Relaxed structures from a DFT study of the reaction GaCl(g) + NH2* → NH(GaHCl)* (insertion in a surface bond) at a surface In atom on otherwise H-covered InN(0001)

They can include metastable forms and reference structures, such as a clean host or a free molecule. Learned potentials proposed many of the starting structures, and made any amorphous part.

A slab (B3ClF9GaH19In48N49), relaxed in r2SCAN+rVV10 with the first 45 atoms held:
130
Lattice="12.2549 0 0 -6.1275 10.6131 0 0 0 27.5" pbc="T T F"
F 3.507 1.156 6
F 9.5 2.459 6
F -0.753 3.46 6
F -2.62 4.693 6
F 3.373 5.997 6
F 5.375 6.998 6
F 3.507 8.231 6
F -2.754 9.535 6
F -0.753 10.536 6
B 4.085 0 6.457
B -2.042 3.538 6.457
B 4.085 7.075 6.457
H 10.213 0 6.987
H 1.021 1.769 6.987
H 7.149 1.769 6.987
H 4.085 3.538 6.987
H 1.021 5.307 6.987
H 7.149 5.307 6.987
H -2.043 7.075 6.987
H -5.106 8.844 6.987
H 1.021 8.844 6.987
N 4.085 0 7.997
N 10.213 0 7.997
N 1.021 1.769 7.997
N 7.149 1.769 7.997
N -2.042 3.538 7.997
N 4.085 3.538 7.997
N 1.021 5.307 7.997
N 7.149 5.307 7.997
N -2.043 7.075 7.997
N 4.085 7.075 7.997
N -5.106 8.844 7.997
N 1.021 8.844 7.997
In 2.042 0 8.685
In 8.17 0 8.685
In -1.021 1.769 8.685
In 5.106 1.769 8.685
In 2.042 3.538 8.685
In 8.17 3.538 8.685
In -1.021 5.307 8.685
In 5.106 5.307 8.685
In -4.085 7.075 8.685
In 2.042 7.075 8.685
In -1.021 8.844 8.685
In 5.106 8.844 8.685
N 2.039 3.535 10.84
N -1.022 5.316 10.848
N -4.082 7.078 10.828
N -1.017 8.83 10.842
N 2.041 10.611 10.832
N 2.028 0 10.85
N -1.015 1.766 10.857
N 5.113 1.776 10.855
N 8.167 3.539 10.853
N 5.107 5.308 10.856
N 2.041 7.078 10.851
N 5.111 8.843 10.851
In 7.158 1.767 11.55
In -2.038 3.544 11.543
In 4.084 3.542 11.542
In 1.017 5.312 11.537
In 7.154 5.316 11.539
In 1.017 8.844 11.545
In -2.044 10.602 11.514
In 4.084 10.607 11.533
In 1.024 1.766 11.565
In -2.048 7.076 11.557
In 4.082 7.08 11.56
In 7.15 8.837 11.55
N 7.169 1.759 13.725
N 4.078 3.545 13.719
N -2.038 3.55 13.742
N 1.014 5.316 13.699
N 7.161 5.329 13.7
N -2.058 7.077 13.713
N -5.096 8.827 13.71
N 1.015 8.848 13.703
N -2.044 10.589 13.688
N 4.077 10.599 13.692
N 1.025 1.768 13.753
N 4.08 7.084 13.768
In 5.101 1.749 14.316
In 11.21 1.742 14.364
In 2.031 3.57 14.388
In 8.153 3.561 14.37
In -1.012 5.343 14.409
In 5.137 5.3 14.37
In 2.002 7.083 14.403
In -1.019 8.826 14.411
In 5.134 8.875 14.403
In -4.075 10.583 14.385
In 2.054 10.585 14.415
In -4.08 7.077 14.468
N 5.111 1.751 16.495
N 11.202 1.723 16.588
N 2.033 3.578 16.6
N 8.149 3.573 16.585
N -0.999 5.349 16.594
N 5.14 5.297 16.591
N 1.992 7.084 16.596
N 8.162 7.07 16.611
N -1.013 8.814 16.563
N 5.128 8.874 16.591
N -4.085 10.581 16.588
N 2.058 10.579 16.584
In 4.067 7.09 16.928
In 1.021 1.764 17.041
In -2.026 3.56 16.997
In 7.169 1.753 17.073
In 4.099 3.52 17.103
In -2.026 10.58 17.157
In 1.007 5.331 17.448
In 7.169 5.342 17.443
In -2.062 7.093 17.41
In 7.152 8.814 17.424
In 0.995 8.852 17.401
In 4.064 10.582 17.44
H 6.735 1.884 19.085
H 4.424 3.132 19.104
H 0.924 8.957 19.146
H 7.064 5.189 19.175
H 1.069 5.312 19.185
H -2.015 7.151 19.152
H -5.071 8.929 19.164
H 4.066 10.603 19.177
N 4.393 0.255 19.364
H -1.159 10.095 19.699
Ga 5.28 1.933 19.817
H 3.515 0.167 19.871
Cl 5.392 2.186 21.94
